{"compound": "Re3S4Br", "space_group": "P21/c", "method": "hybrid DFT (HSE06)", "calculated band gap [eV]": 2.5, "experiment": "Re3S4Br (phase not stated): optical gap 1.7 eV (single crystal, probably indirect transition, p-type, in 0.5 M H2SO4, photocurrent action spectrum)"}
{"compound": "C9H14N3O10S3Sm", "space_group": "No. 2", "method": "hybrid DFT (HSE06)", "remark": "4f levels left out", "calculated band gap [eV]": 4.5}
{"compound": "Co7Mn", "space_group": "No. 225", "method": "hybrid DFT (HSE06)", "calculated band gap [eV]": 0.0}
{"compound": "CuLa4Te3", "space_group": "No. 65", "method": "r²SCAN+rVV10", "calculated band gap [eV]": 0.0}
{"compound": "EuAlF6", "space_group": "Fm-3m", "method": "hybrid DFT (HSE06)", "calculated band gap [eV]": 5.2}
{"compound": "UBa3Tl2O9", "space_group": "No. 164", "method": "hybrid DFT (HSE06)", "calculated band gap [eV]": 2.3}
{"compound": "C17H10Br2O4S", "space_group": "P-1", "method": "hybrid DFT (HSE06)", "calculated band gap [eV]": 3.7}
{"compound": "CrSb3S8", "space_group": "R-3m", "method": "hybrid DFT (HSE06)", "calculated band gap [eV]": 0.0}
{"compound": "C12H11N3OS", "space_group": "No. 2", "method": "hybrid DFT (HSE06)", "calculated band gap [eV]": 3.2}
{"compound": "NiCu2SiS4", "space_group": "No. 42", "method": "hybrid DFT (HSE06)", "calculated band gap [eV]": 1.1}
{"compound": "PdPS4", "space_group": "No. 2", "method": "hybrid DFT (HSE06)", "calculated band gap [eV]": 0.0}
{"compound": "WInSr2O6", "space_group": "No. 14", "method": "hybrid DFT (HSE06)", "calculated band gap [eV]": 1.6}
{"compound": "Al2Au6Pd", "space_group": "No. 12", "method": "hybrid DFT (HSE06)", "calculated band gap [eV]": 0.0}
{"compound": "Ca5SeS4", "space_group": "No. 12", "method": "hybrid DFT (HSE06)", "calculated band gap [eV]": 3.2}
{"compound": "VUSrO6", "space_group": "No. 149", "method": "hybrid DFT (HSE06)", "calculated band gap [eV]": 2.5}
{"compound": "CaNa2I2Br2", "space_group": "No. 12", "method": "r²SCAN+rVV10", "calculated band gap [eV]": 3.8}
{"compound": "BiAgFr2I6", "space_group": "No. 225", "method": "hybrid DFT (HSE06)", "calculated band gap [eV]": 1.4}
{"compound": "Ca2RbBr5", "space_group": "No. 71", "method": "r²SCAN+rVV10", "calculated band gap [eV]": 4.5}
{"compound": "PtCoMnTi", "space_group": "No. 47", "method": "DFT (r2SCAN)", "calculated band gap [eV]": 0.0}
{"compound": "Sn3Ti13", "space_group": "No. 6", "method": "DFT (r2SCAN)", "calculated band gap [eV]": 0.0}
{"compound": "Be2AgCl6", "space_group": "No. 15", "method": "DFT (r2SCAN)", "calculated band gap [eV]": 0.0}
{"compound": "NiCeTlSe3", "space_group": "No. 11", "method": "r²SCAN+rVV10", "calculated band gap [eV]": 0.0}
{"compound": "WAmRa2O6", "space_group": "No. 225", "method": "hybrid DFT (HSE06)", "calculated band gap [eV]": 0.1}
{"compound": "C22H38F6MnN8O4P", "space_group": "No. 2", "method": "hybrid DFT (HSE06)", "calculated band gap [eV]": 3.1}